Simulation summary

NbCdSrN3 (Cc) | r2SCAN | formation enthalpy: -0.84 eV/atom
PbAuNa4 (Fmmm) | r2SCAN | width of the photon-energy range with indefinite permittivity: 0.00 eV | CIE 1976 a,b chroma: 10 | L* colour parameter: 78 | CIE a*: -6 | colour coordinate b*: -8 | minimum principal-axis plasma energy ħω_p,min: 2.37 eV
MnMo (Pm-3m) | r2SCAN | formation enthalpy: 0.23 eV/atom
sodium tetrachlorobismuthate (NaBiCl4) (P-1) | r²SCAN, of the electrons alone, at long wavelengths | double refraction: 0.164 | refractive index (RI): 1.936